At the CCSD(T)//ωB97X-D3(BJ) level, the EI fragmentation Nb(SH)5 + e⁻ → [SH]⁺ + Nb(SH)4 + 2e⁻ (gas phase) (remark: not checked against measurements) shows a thermochemical threshold at 0 K of 12.42 eV. At the CCSD(T)//ωB97X-D3(BJ) level, the gas-phase dissociative electron attachment e⁻ + HiPr-fmd → CH3CHNCHNHCH(CH3)2 + CH3⁻ (parent molecule: N,N'-diisopropylformamidine) (remark: not checked against measurements) shows a thermochemical threshold at 0 K of 3.28 eV. At the r²SCAN-D4//ωB97X-D3(BJ) level, the gas-phase dissociative ionization e⁻ + Sc(NH2)(OiPr)2 → Sc(OiPr)2 + NH2⁺ + 2 e⁻ (remark: not checked against measurements) shows a thermochemical threshold at 0 K of 15.13 eV. At the CCSD(T)//ωB97X-D3(BJ) level, the gas-phase dissociative electron attachment e⁻ + WCp(NO) → W(NO) + Cp⁻ (remark: not checked against measurements; some of this molecule's thresholds have a large triples correction; a ground state's spin is unsure) shows a thermochemical threshold at 0 K of 2.52 eV. According to CCSD(T)//ωB97X-D3(BJ), the gas-phase dissociative electron attachment e⁻ + Sn(nBu)Cl2 → Sn(nBu)Cl⁻ + Cl (remark: not checked against measurements) has a thermochemical threshold at 0 K of 1.25 eV. According to ωB97M-V//ωB97X-D3(BJ), the gas-phase dissociative ionization e⁻ + CoCp(C2Me2)(CO) → CoCp(C2Me2) + CO⁺ + 2 e⁻ (C2Me2: 2-butyne) (remark: not checked against measurements; the double hybrid and the other functionals disagree; a ground state's spin is unsure) has a thermochemical threshold at 0 K of 14.77 eV. According to CCSD(T)//ωB97X-D3(BJ), the gas-phase dissociative ionization e⁻ + GeCl3(NMe2) → GeCl2(NMe2)⁺ + Cl + 2 e⁻ (remark: not checked against measurements) has a thermochemical threshold at 0 K of 11.11 eV. At the B2GP-PLYP-D3(BJ)//ωB97X-D3(BJ) level, the Cl⁺ + TiCl3(thf) + 2 e⁻ channel of gas-phase electron-impact ionization of TiCl4(thf) (thf: tetrahydrofuran) (remark: not checked against measurements) shows a thermochemical threshold at 0 K of 16.14 eV. According to ωB97M-V//ωB97X-D3(BJ), the gas-phase dissociative electron attachment e⁻ + BMe3(PMe3) → BMe2(PMe3) + CH3⁻ (remark: not checked against measurements) has a thermochemical threshold at 0 K of 3.63 eV. At the CCSD(T)//ωB97X-D3(BJ) level, the gas-phase ion-pair formation e⁻ + GeCl2(NMe2) → GeCl2⁻ + NMe2⁺ (rearranged) + e⁻ (remark: not checked against measurements) shows a thermochemical threshold at 0 K of 5.59 eV. At the ωB97M-V//ωB97X-D3(BJ) level, the gas-phase dissociative ionization e⁻ + CrO2(OH)(OtBu) → CrO2(OtBu)⁺ + OH + 2 e⁻ (remark: not checked against measurements) shows a thermochemical threshold at 0 K of 12.84 eV. According to r²SCAN-D4//ωB97X-D3(BJ), the gas-phase ion-pair formation e⁻ + Co(acac)(CO) → Co(CO)⁺ + acac⁻ + e⁻ (acac: acetylacetonato) (remark: not checked against measurements) has a thermochemical threshold at 0 K of 9.17 eV. At the PBE0-D3(BJ)//ωB97X-D3(BJ) level, the gas-phase ion-pair formation e⁻ + HfBr(NMe2)2 → HfBr(NMe2)⁻ + NMe2⁺ (rearranged) + e⁻ (remark: not checked against measurements) shows a thermochemical threshold at 0 K of 9.14 eV. At the PBE0-D3(BJ)//ωB97X-D3(BJ) level, the gas-phase dissociative ionization e⁻ + Co(EtCp)(OH) → Co(EtCp) + OH⁺ + 2 e⁻ (remark: not checked against measurements) shows a thermochemical threshold at 0 K of 17.16 eV. According to CCSD(T)//ωB97X-D3(BJ), the gas-phase ion-pair dissociation e⁻ + Sn(C3H5)Cl3 → SnCl3⁻ + C3H5⁺ + e⁻ (remark: not checked against measurements) has a thermochemical threshold at 0 K of 6.30 eV. At the B2GP-PLYP-D3(BJ)//ωB97X-D3(BJ) level, the gas-phase ion-pair formation e⁻ + S(NEt2)2 → S(NEt2)⁻ + NEt2⁺ (rearranged) + e⁻ (remark: not checked against measurements) shows a thermochemical threshold at 0 K of 5.81 eV.